[r²SCAN] Au2NiAl in P4mm: density of states at the Fermi level with spin-orbit coupling = 0.35 per eV per atom
[r²SCAN] Ge3SSe2 in No. 12: real part of the dielectric constant at a wavelength of 633 nm = 21, imaginary part of the dielectric constant at a wavelength of 633 nm = 53
[r²SCAN] Rh3Pt7 in C2/m: shear modulus μ = 94.6 GPa, Young modulus = 251 GPa, Poisson's ratio σ = 0.33, mass per unit volume = 18.6 g/cc, B = 242 GPa, Ranganathan–Ostoja-Starzewski anisotropy index = 0.46
[r²SCAN+U] NaCeMgBr6 in P-31c: E_form = -1.94 eV atom⁻¹
[r²SCAN] AlLa2Si in No. 38: stiffness matrix element C11 = 119 GPa, stiffness matrix element C12 = 34.3 GPa, stiffness matrix element C13 = 25.4 GPa, stiffness matrix element C22 = 92.3 GPa, stiffness matrix element C23 = 38.6 GPa, stiffness matrix element C33 = 109 GPa
[r²SCAN] YScPd4Ga2 in P-6m2: mean Bader atomic volume of yttrium = 15.0 Å3, mean Bader atomic volume of scandium = 11.2 Å3, mean Bader atomic volume of palladium = 21.1 Å3, mean Bader atomic volume of gallium = 15.9 Å3
[r²SCAN] Fe3NiSi4 in No. 146: relative change in magnetic moment per unit volumetric strain, (dM/M)/(dV/V) = 1.39, B = 225 GPa
[r²SCAN+rVV10 shifted to the HSE06 gap] AuBr6Se2 in No. 2: theoretical optical absorption onset relative to Eg = 0.20 eV, optical absorption edge at 10 μm⁻¹ (direct transitions only) = 1.02 eV, photovoltaic efficiency limit of a 0.5 μm film from direct optical transitions = 22.5 %
[r²SCAN] AgAuO4Sr2 in No. 12: K/μ = 2.76, vl = 4.36 km/s, S-wave velocity VS = 2.16 km/s, mean sound speed = 2.42 km/s, Debye characteristic temperature = 288 K, minimum lattice contribution to the thermal conductivity = 0.77 W/(m·K)
[r²SCAN+U] AsCaMnO5 in No. 19: occupation n_2p per O atom = 5.1, occupied O 2p band centre relative to the VBM = -3.53 eV
[r²SCAN] Al3C3Mo4Nb2 in No. 15: mean Bader atomic volume of niobium = 14.4 Å3, mean Bader atomic volume of molybdenum = 16.2 Å3, mean Bader atomic volume of aluminum = 13.7 Å3, mean Bader atomic volume of carbon = 9.6 Å3
[r²SCAN] Ba3LaAl2O8 in P2/c: average net Bader charge per Ba atom = 1.58 e, average net Bader charge per La atom = 2.11 e, average net Bader charge per Al atom = 2.54 e, average net Bader charge per O atom = -1.49 e
[r²SCAN] Y3BiO7 in Cmcm: principal component of the electric field gradient at the bismuth site = 33.0 ×10²¹ V/m², η of the EFG at Bi = 0.33, Bi quadrupolar coupling constant CQ (absolute value) = 337 MHz, highest Bi NQR frequency = 55.6 MHz
[r²SCAN] GaNiSr6 in No. 38: occupation n_3d per Ni atom = 9.1, Ni 3d-band center vs. EF (occupied states) = -1.61 eV, occupation n_4s per Ga atom = 1.7, Ga 4s-band center vs. EF (occupied states) = -6.12 eV, occupation n_4p per Ga atom = 3.2, Ga 4p-band center vs. EF (occupied states) = -1.83 eV
[r²SCAN+rVV10] AsBa3Bi2Na3 in No. 189: theoretical Eg^dir = 0.82 eV, theoretical Eg (with SOC) = 0.57 eV
[r²SCAN] AgGa2Rh2 in No. 127: PDOS(EF) of rhodium 4d orbitals per eV per atom of Rh = 0.43, PDOS(EF) of silver 4d orbitals per eV per atom of Ag = 0.063, PDOS(EF) of gallium 4s orbitals per eV per atom of Ga = 0.028, PDOS(EF) of gallium 4p orbitals per eV per atom of Ga = 0.29
[r²SCAN] ordered Mg2.5Zn0.5Cu2 in No. 123: first-neighbor distance r(Mg–Cu) = 2.70 angstrom, first-neighbor distance r(Mg–Zn) = 2.81 angstrom
[r²SCAN+rVV10] Bi2Pd4Sr3 in No. 12: abs. cross section per particle volume (small sphere in water, 400–700 nm) = 21 μm²/μm³, abs. cross section per particle volume (small sphere in water, 700–1350 nm) = 5.1 μm²/μm³
[r²SCAN] Rh4Sn3Sb in Pm: first-neighbor distance r(Rh–Sb) = 2.61 angstrom, first-neighbor distance r(Rh–Sn) = 2.64 angstrom
[r²SCAN] Ni5Al3 in Pbam: occupation n_3d per Ni atom = 8.9, Ni 3d-band center vs. EF (occupied states) = -2.27 eV, occupation n_3p per Al atom = 2.4, Al 3p-band center vs. EF (occupied states) = -4.52 eV
[r²SCAN+rVV10] BiK2NpS4 in No. 10: energy above the hull (EAH) = 0.0 meV/atom, crystal binding energy relative to isolated atoms = 4.15 eV atom⁻¹, mass per unit volume = 5.02 g/cc, ΔEf with SOC = -1.380 eV atom⁻¹
[r²SCAN+U] CdMn2O6Ti in No. 146: electron effective mass = 3.30 m_0
[r²SCAN] Al2Ba3SiSn in No. 44: real part of the dielectric constant at a wavelength of 633 nm = 7.7, imaginary part of the dielectric constant at a wavelength of 633 nm = 13
[r²SCAN+rVV10] C12H14O3 in No. 2: first-neighbor distance r(C–H) = 1.08 angstrom, first-neighbor distance r(C–O) = 1.20 angstrom, C–C nearest-neighbor distance = 1.43 angstrom